Calculated properties

Calculations on non-crystalline aluminum hafnium scandium oxynitride (Al0.5Hf0.39Sc0.11O0.727N0.645) with r2SCAN+rVV10 (remark: a learned potential made the glass; this method failed its lab check; its conductivities tend to be low) yield a κAF(300 K) of 0.840 W/(m·K) and an α(300 K) of 0.351 mm²/s.